Simulation summary

At the BLYP level, Sr4Al3Ga3 (space group Amm2, orthorhombic) (remark: doubtful: it includes the strain energy of another functional's geometry) shows a formation energy referenced to the Cmcm phases of Sr2Ga3 and Sr2Al3 of -7.350 meV per atom.